Formula & Symmetry & Case & Theory & Remark & Result \\
\hline
aluminium nitride & - & N–Y complex (N$_{i}$–Y$_{Al}$), charge +3, atom: Y with 6 N at 2.14 to 3.05 Å, part of the defect & r²SCAN ΔSCF & such values missed their lab check, which had only other elements & core-hole screening contribution to the Y 3d binding-energy shift with respect to substitutional Y_Al with charge 0 -0.09 eV \\
amorphous indium zinc oxide with an atomic In:Zn ratio of 1:3 & - & O atom (bonded to 4 Zn; 3.94 Å from the defect) at an O vacancy (charge +2; the missing O was bonded to 4 Zn; nearest metals Zn at 2.2 Å, Zn at 2.4 Å, Zn at 2.5 Å, Zn at 2.8 Å and Zn at 3.5 Å) & HSE06 on r²SCAN geometries & such values missed their lab check; a learned potential made the glass & ¹⁷O quadrupolar coupling constant C_Q -1.89 MHz \\
amorphous GeSe2 & - & reaction Ge-Se + HF → Ge-F + H-Se of one molecule with one Ge-Se bond, at one 2.37 Å bond picked as typical, with the attacked Ge bonded to 4 Se, and the leaving Se to 2 Ge at an angle of 98° to the bond, in the product & r²SCAN+rVV10 & a learned potential made the glass & Ge···Se separation of the attacked centre and the leaving atom 3.92 Å; distance between the attacked Ge and the F of the molecule 1.77 Å; d(F_molecule–H_transferred) 4.27 Å; interatomic distance between the departing Se and the migrating H 1.47 Å \\
Si(100)-(2×1), with one Cl on each dimer atom & - & one impact of a neutral 75 eV Ar atom, incident along the normal, aimed at a point 0.1 Å from the highest atom, which is Cl, on a line that passes 0.10 Å from Cl 1.9 Å above the top and 0.67 Å from Si at the top, slab at 0 K & r²SCAN molecular dynamics & the slab is thin for this impact; one trajectory, not a mean & final kinetic energy of the remaining atoms after 527 fs 10.57 eV; ΔE$_{pot}$ at end of run (527 fs) 32.02 eV; time-integrated power lost through damping to the surrounding solid at the end of the 527 fs trajectory 31.45 eV \\
aqueous ScF$_{2}$(H$_{2}$O)-OSc(OH)$_{2}$(H$_{2}$O) + OH⁻ reaction (Sc–O cleavage, Sc$_{2}$O$_{3}$ cluster model) & - & hydrolytic pathway, 1 M etchant, 3 added explicit waters & ωB97M-V/SMD//B3LYP-D4 & this method missed its lab check; includes the metal's uptake of water; the metal may hold too few waters; forms with a further bridge, which can be much lower, were left out & Gibbs free energy of the TS relative to separated reactants, Sc-O cleavage with H transfer, at 25 °C -71.5 kJ/mol; G$_{rel}$ of the product complex (25 °C, reference: infinitely separated reactants) -85.7 kJ/mol \\
R3m InGaZnO$_{4}$ with W substituted for 4% of the Zn atoms (4.9×10²⁰ cm⁻³) & - & Ga, Zn in separate layers, ordered array of neutral dopants, undoped-host r2SCAN cell, site point group 3m, SOC off & LAK on r²SCAN geometries & not checked against measurements & electron Fermi energy (E$_{F}$ − E$_{c}$) from the unperturbed host band structure at the same carrier concentration 1.107 eV; D(E$_{F}$) for rigid bands of the pure host at matched electron density 1.7e+21 per eV per cm³ \\
ordered Mg$_{0.25}$Zn$_{0.75}$Se & P$\bar{4}$3m & interstitial Ti atom, ordered phase of the alloy & DD-RSH-CAM & a lower state may be missing; this method missed its lab check on levels & free-to-bound emission linewidth at room temperature (hole capture in charge state +1) 0.31 eV \\
atomic C adsorbed on Si-terminated tetragonal WSi2(112) precovered with 12.1 O per nm² & - & 1.24 nm² cell & rev-vdW-DF2 & the surface itself rearranges; the layer rearranges into a higher form than its reference, and a lower one may exist; may include a further rebuilding of the surface & nearest surface Si distance from adsorbate C 1.92 Å; nearest surface W distance from adsorbate C 1.93 Å \\
single palladium atom supported on bare m-ZrO$_{2}$($\bar{1}$11) & - & - & r²SCAN+rVV10 & this method missed its lab check on metal adatoms & adsorption energy relative to the free atom (negative = bound) -2.385 eV \\
In-Ga-Zn oxide (amorphous, 5:1:6 metal atomic ratio) & - & Zn atom (bonded to 4 O; 3.41 Å from the defect) at an O vacancy (charge +2; the missing O was bonded to 3 In and 1 Ga; nearest metals In at 2.4 Å, In at 2.5 Å, Ga at 2.6 Å, In at 2.8 Å and Zn at 3.4 Å) & r2SCAN meta-GGA & such values missed their lab check; a learned potential made the glass & ⁶⁷Zn quadrupole coupling C_Q (eQV_zz/h) 16.9 MHz; η$_{Q}$ 0.01 \\
an extra W atom in organosilicate glass (SiCOH) with one methyl group to each Si & - & mean over cells' lowest sites & DD-PBE0 on r²SCAN geometries & not checked against measurements; the glass is a bond-switching model; this method may prefer other sites & (2+/+) double donor level above the valence band 3.22 eV \\
4H-SiC(0001):OH, with a 1:1 ratio of OH to top-layer Si atoms & - & ordered monolayer of the aminosilane C11H19NSi (O-H* + R-SiMe2(NMe2) → O-SiMe2R* + HNMe2, R = benzyl), 2-molecule cell, 3.05 molecules/nm² & optB88-vdW on rev-vdW-DF2 geometries & not checked against measurements; on the hexagonally stacked one of this polytype's two terraces & ΔE$_{rxn}$ per molecule (vs uncoated surface + gas, negative if favourable) -0.76 eV \\
adsorbate-free wurtzite-structure ZnO(10$\bar{1}$0) & - & ordered monolayer of the thiol C6HF5S (R-SH → RS* + H*, R = pentafluorophenyl, H* on a surface anion), 1-molecule cell, 2.98 molecules/nm² & r²SCAN+rVV10 on rev-vdW-DF2 geometries & not checked against measurements & ΔE$_{rxn}$ per molecule (vs uncoated surface + gas, negative if favourable) -2.53 eV \\
amorphous HfO2 with 6.7 F per nm² & - & C atom (bonded to 3 H and In; C-In 2.19 Å) of intact adsorbed InMe3, coverage 0.84 per nm² & r²SCAN ΔSCF on r²SCAN+rVV10 geometries & its lab check passed, but had no case like this; one small patch, and a learned potential made the glass; the surface is metastable, as it has a lower form & E$_{B}$(C 1s) (adsorbate-free surface E$_{vac}$ = 0, calibrated to one experimental line) 289.17 eV \\
the reaction O2* → 2 O* on Al-terminated NiAl(100) & - & - & harmonic transition-state theory on RPBE//rev-vdW-DF2 & the path may rise further; it probably has a faster way to split; only an estimate, as no saddle converged & log10 k$_{f}$(200 °C) in s⁻¹ 12.0; log10 k$_{f}$(300 °C) in s⁻¹ 12.1; log10 k$_{f}$(400 °C) in s⁻¹ 12.1; log10 of the reverse rate coefficient in s⁻¹ per surface site at 300 °C, for unit coverages of the reacting species -25.8; common logarithm of the reaction probability per molecule striking the surface from the gas at 300 °C 0.0 \\
lead zirconium oxide & Pbam & interstitial Cu atom & r2SCAN meta-GGA & a lower state may be missing; the spin is unsure & number of unpaired electrons in the +3 charge state 0.0; number of unpaired electrons in the +2 charge state 1; number of unpaired electrons in the +1 charge state 0.0; number of unpaired electrons in the -1 charge state 0.0; Cu local moment for q = +2 (PAW sphere) 0.55 μB \\